DFT results

Q: What does r²SCAN give for RbNa₂FeF₅ (P4/mbm, #127)?
A: The net magnetic moment μ is 0.4 μ_B/atom.

Task: estimate the r²SCAN result for ordered Cd₀.₂₅Zn₀.₇₅S₀.₂₅Se₀.₇₅ (R3m, #160).
Answer: cell volume per atom 23 Å³ per atom